| Compound | Case | Theory | Remark | Result |
|---|---|---|---|---|
| Ge(100)-(2×1):H,SH in which every dimer carries one SH and one H and every SH sits on the same side of the row | etch step (*Ge)2(*GeH)Ge(SH) + HF(g) + HF(g) → (*Ge)2GeF(SH) + *GeH2 + HF(g) (HF breaking the Ge-Ge dimer bond, with a second HF as the proton's relay), at a site where one Ge atom starts bonded to S at 2.26, Ge at 2.45, Ge at 2.46, Ge at 2.50 Å, 1.28 nm² cell | RPBE//r2SCAN+rVV10 | r2SCAN+rVV10 missed its lab check on barriers; the relay never takes the proton | Ea from the adsorbed state 1.52 eV; ETS relative to the separated reactants 1.29 eV; reverse activation energy from the adsorbed products 1.22 eV |
| siloxane-terminated α-quartz SiO2(0001), bare | etch step (*O)SiF3 + HF(g) → *OH + SiF4(g) (HF breaking the last Si-O back bond; once the site has reacted with 3 HF), 1.44 nm² cell | HSE06-D3(BJ)//r2SCAN+rVV10 | r2SCAN+rVV10 missed its lab check on barriers | Ea (from the adsorbed state) 1.01 eV; ETS (relative to separated reactants) 0.80 eV; reverse activation energy relative to the adsorbed products 1.22 eV; effective barrier (largest energy rise from an earlier to a later state along the pathway, including desorption) 1.01 eV |
| amorphous InGaZnO4 surface bearing 6.9 OH per square nanometre | etch step *Zn + *OH + HF(g) + NH3(g) → *Zn-F + H2O(g) + NH3(g) (HF turning OH into H2O, with NH3 as the proton's relay, with its F going to Zn), 1.16 nm² cell | RPBE//r2SCAN+rVV10 | not checked against measurements; a higher saddle may lie on the way; one patch of a glass that a learned potential made; the saddle covers only a later part of the step; the surface is metastable, as it has a lower form | barrier height measured from the initial state of the reaction path 0.05 eV; ETS relative to the separated reactants -0.85 eV |
| otherwise bare InN(10-10) | reaction AlCl3(g) + NH2* → NH(AlCl2)* + HCl(g) (exchange with a surface group; the two bonds swap partners) at a surface In atom, a neighbouring N bears H, 1.61 nm² cell | RPBE//r2SCAN+rVV10 | not checked against measurements; a higher saddle may lie on the way; other bonds change too; the surface rearranged as it relaxed | Ea from an intermediate 2.00 eV; TS energy vs. separated reactants -0.82 eV; Ea,rev (largest minimum-to-saddle rise) 1.57 eV; overall reaction barrier, maximum energy rise from any state to a subsequent state, including product desorption 2.17 eV |
| hydroxylated bixbyite Y2O3(111), with 3.1 bridging OH per nm² | etch step *Y + *OH + HF(g) + HF(g) → *Y-F + HF(g) + H2O(g) (HF turning OH into H2O, with a second HF as the proton's relay), 1.94 nm² cell | rev-vdW-DF2//r2SCAN+rVV10 | not checked against measurements; a barrierless path may exist; a higher saddle may lie on the way; the saddle covers only a later part of the step; the saddle may be that of another motion | barrier height measured from the initial state of the reaction path 0.12 eV; ETS relative to the separated reactants -2.24 eV; overall activation energy with desorption included, taken as the largest climb from any state to a later one 1.76 eV |
| β-phase Si3N4(0001) at coverages of 6.0 NH2 nm⁻² and 6.0 NH nm⁻² | reaction N-Ta(NH2)(NMe2)3* + NH3 → N-Ta(NH2)2(NMe2)2* + HNMe2 (co-reactant's ligand exchange; following N-H* + Ta(NMe2)5 → N-Ta(NMe2)4* + HNMe2 and then N-Ta(NMe2)4* + NH3 → N-Ta(NH2)(NMe2)3* + HNMe2; the grafted Ta is bonded to one NH of the surface), 1.50 nm² cell | RPBE//r2SCAN+rVV10 | r2SCAN+rVV10 missed its lab check on barriers | activation energy Ea measured from the adsorbed state 1.00 eV; energy of the transition state with respect to the infinitely separated reactants 1.18 eV; reverse activation energy relative to the adsorbed products 0.32 eV; effective barrier with desorption included (largest climb from any state to a later one along the reaction path) 1.18 eV |
| (10-10) surface of GaN with one NH2 bonded to each outermost gallium atom and one H to each outermost nitrogen atom | etch step *Ga + *NH + HF(g) + HF(g) → *Ga-F + *NH-H + HF(g) (HF splitting its H-F bond over Ga and NH, with a second HF as the proton's relay), 0.99 nm² cell | r2SCAN+rVV10 | not checked against measurements; a higher saddle may lie on the way; other bonds change too; the products lie above the transition state; the saddle covers only a later part of the step; the saddle may be that of another motion | forward barrier from the starting geometry of the path 0.04 eV; ETS (relative to separated reactants) -2.07 eV; effective barrier (largest energy rise from an earlier to a later state along the pathway, including desorption) 1.76 eV |
| ScF3(100) at its fivefold site | ligand transfer F* + In(CH3)3 → CH3* + InF(CH3)2, which hands CH3 to a top Sc atom (originally bonded to 5 F), 1.62 nm² cell | RPBE//r2SCAN+rVV10 | r2SCAN+rVV10 missed its lab check on barriers; no saddle was found; the product has a lower form | Ea from the adsorbed state 2.02 eV |
| bixbyite In2O3(111) with a bridging hydroxyl coverage of 3.4 OH/nm² | reaction O-H* + ZrCp(NMe2)3 → O-Zr(C5H5)(NMe2)2* + HNMe2 (first ligand exchange), 1.78 nm² cell | rev-vdW-DF2//r2SCAN+rVV10 | r2SCAN+rVV10 missed its lab check on barriers; a barrierless path may exist | Ea from the adsorbed state 0.01 eV; TS energy vs. separated reactants -1.20 eV; reverse activation energy from the adsorbed products 0.23 eV |
| amorphous SiBCN with 8% H (modelled as Si28B24N54C8H10) | reaction Si-C + CH3OH → Si-OCH3 + H-C of one molecule with one Si-C bond, at one 1.9 Å bond picked as typical, with the attacked Si bonded to 2 N and 2 C, and the leaving C to 2 B and 2 Si at angles of 95°, 115° and 130° to the bond | rev-vdW-DF2 on r2SCAN+rVV10 geometries | barely checked against measurements; the glass is a bond-switching model; other bonds change too; this glass's gap and easiest reactions may be those of defects; probably about 0.2 eV too low, to judge by coupled cluster on molecules; includes the molecule's move from another atom, where it may react more easily; the attacked bond doesn't fully break | Ea (from the molecule's lowest state next to the bond) 2.46 eV |
| hydroxyl-terminated hexagonal La2O3(0001) with a surface OH density of 10.0 nm⁻² | reaction OH* + aniline → NHPh* + H2O (surface group's replacement), 1.20 nm² cell | ωB97M-V//r2SCAN+rVV10 | not checked against measurements; a higher saddle may lie on the way; a more strongly bound state lies off this path; the barrier may be largely the molecule's release from another site; the product isn't quite the equation's; the saddle covers only part of the step; the saddle may be that of another motion | Ea from the adsorbed state 1.09 eV; overall reaction barrier, maximum energy rise from any state to a subsequent state, including product desorption 1.67 eV |
| adsorbate-free W(110) | reaction NH3 → NH2* + H* (dissociative adsorption), 1.13 nm² cell | RPBE//r2SCAN+rVV10 | r2SCAN+rVV10 missed its lab check on barriers | Ea from the adsorbed state 1.01 eV; TS energy vs. separated reactants 0.26 eV; reverse activation energy 1.69 eV |
| glassy CaMgSi2O6 | reaction Mg-O + NH3 → Mg-NH2 + H-O of one molecule with one Mg-O bond, at one 2.19 Å bond picked as typical, with the attacked Mg bonded to 6 O, and the leaving O to 1 Si, 2 Mg and 1 Ca at angles of 93°, 113° and 138° to the bond | r2SCAN on r2SCAN+rVV10 geometries | barely checked against measurements; a learned potential made the glass; other bonds change too; probably about 0.2 eV too low, to judge by coupled cluster on molecules; the search is unsure in glasses with a metal; includes the molecule's move from another atom, where it may react more easily | Ea (from the molecule's lowest state next to the bond) 1.94 eV |
| adsorbate-free Au(111) | reaction CoCp(CO)2 → Co(C5H5)(CO)* + CO* (dissociative adsorption), 1.16 nm² cell | r2SCAN+rVV10 | this method missed its lab check on barriers | Ea from the adsorbed state 0.65 eV; TS energy vs. separated reactants -0.46 eV; reverse activation energy 0.17 eV; effective energy barrier (largest climb from any state to any later state on the path) 0.65 eV |
| hydroxylated α-Al2O3(0001), with 15.3 bridging OH per nm² | reaction O-H* + BMe3 → O-BMe2* + CH4 (first ligand exchange), 1.37 nm² cell | HSE06-D3(BJ)//r2SCAN+rVV10 | r2SCAN+rVV10 missed its lab check on barriers | activation energy Ea measured from the adsorbed state 1.32 eV; energy of the transition state with respect to the infinitely separated reactants 0.77 eV; reverse activation energy relative to the adsorbed products 2.27 eV; effective barrier with desorption included (largest climb from any state to a later one along the reaction path) 1.32 eV |
| hydrogenated amorphous silicon, with 10% H (modelled as H12Si108) | reaction Si-H + CH3OH → Si-OCH3 + H2 of one molecule with one Si-H bond, at the bond with the lowest transition state found | rev-vdW-DF2 on r2SCAN+rVV10 geometries | barely checked against measurements; a learned potential made the glass; probably about 0.2 eV too low, to judge by coupled cluster on molecules | Ea (from the molecule's lowest state next to the bond) 1.26 eV |
| amorphous Si2N2O with NH2, OH and NH surface densities of 1.7, 3.4 and 3.4 nm⁻², respectively | etch step (*N)(*O)2SiF + HF(g) → (*O)2SiF2 + *NH (HF breaking the Si-N back bond), at the Si that starts bonded to F at 1.59, O at 1.62, O at 1.62 and N at 1.70 Å, whose 1.70 Å bond breaks, 1.18 nm² cell | RPBE//r2SCAN+rVV10 | r2SCAN+rVV10 missed its lab check on barriers; its edge-sharing tetrahedra may be unusually reactive; one patch of a glass that a learned potential made; one site of one small amorphous model; the surface is metastable, as it has a lower form | Ea (from the adsorbed state) 1.57 eV; ETS (relative to separated reactants) 1.09 eV; reverse energy barrier ΔE‡ relative to an intermediate 1.41 eV |
| diamond(111) otherwise covered with H | reaction BH2* → BH* + H* (decomposition of an adsorbed fragment; the group's H moves to a surface C atom that is two bonds from its site) at two neighbouring top atoms (C-BH2 and bare C), 0.88 nm² cell | HSE06-D3(BJ)//r2SCAN+rVV10 with a ωB97M-V cluster correction | r2SCAN+rVV10 missed its lab check on barriers | barrier height ΔE‡ 1.17 eV; reverse activation energy 1.06 eV |
| clean m-HfO2(-111) | ligand transfer O* + TaF5 → O-TaF4* + F*, which hands F to a top Hf atom (originally bonded to 6 O), 1.31 nm² cell | ωB97M-V//r2SCAN+rVV10 | not checked against measurements; a higher saddle may lie on the way | Ea from the adsorbed state 0.64 eV; ETS relative to the separated reactants -3.03 eV; reverse activation energy 0.40 eV |
| bare (110) facet of GaP | etch step *Ga + *PH2 + HCl(g) → *Ga-Cl + PH3(g) (HCl turning PH2 into PH3; once the site has reacted with 2 HCl), 1.25 nm² cell | RPBE//r2SCAN+rVV10 | not checked against measurements; a lower path may exist; the saddle may be that of another motion | barrier height measured from the initial state of the reaction path 0.84 eV; ETS relative to the separated reactants 0.82 eV; reverse activation energy from the adsorbed products 0.67 eV |
| β-ZrF4(100) slab | ligand transfer F* + TiCl4 → Cl* + TiFCl3, which hands Cl to a top Zr atom (originally bonded to 6 F; already with 1 Cl in place of as many F), 1.54 nm² cell | r2SCAN+rVV10 | this method missed its lab check on barriers; a higher saddle may lie on the way; a lower path may exist | Ea from the adsorbed state 0.86 eV; ETS relative to the separated reactants 0.08 eV; reverse activation energy from the adsorbed products 0.43 eV; overall activation energy with desorption included, taken as the largest climb from any state to a later one 1.05 eV |
| hydrogen-passivated Si0.5Ge0.5(100)-2×1 surface with a single H bonded to every dimer atom | etch step (*GeH)(*Si)2SiH + H(g) → (*Si)2SiH2 + *GeH• (H• breaking the Si-Ge dimer bond, from the Si side), at a site with one Si that starts bonded to H at 1.49, Si at 2.35, Si at 2.36 and Ge at 2.46 Å, whose 2.46 Å bond breaks, 1.22 nm² cell | r2SCAN+rVV10 | this method missed its lab check on barriers; for an etchant aimed at that atom, though a free one may go elsewhere; no saddle was found; one random arrangement of the alloy; semilocal DFT tends to lower or remove radicals' barriers | forward barrier from the starting geometry of the path 0.00 eV |
| hydroxylated MgO(111) with 13.1 bridging OH per nm² | reaction O-H* + MoO2Cl2 → O-MoO2Cl* + HCl (first ligand exchange), 0.91 nm² cell | HSE06-D3(BJ)//r2SCAN+rVV10 | r2SCAN+rVV10 missed its lab check on barriers | highest minimum-to-saddle barrier 0.29 eV |
| otherwise passivated Si(001)-(2×1):Cl surface | reaction C2H2(g) → C2H2* (addition to dangling bonds; one C atom bonds to each site) at the two atoms of one dimer (bare Si and bare Si), 2.36 nm² cell | RPBE//r2SCAN+rVV10 | r2SCAN+rVV10 missed its lab check on barriers | activation energy Ea measured from the adsorbed state -0.01 eV; energy of the transition state with respect to the infinitely separated reactants -0.18 eV; reverse activation energy 2.38 eV |